Task: estimate the GAM result for La2Au4Zn2AlGa (space group No. 21).
Answer: calculated band gap 0.00 eV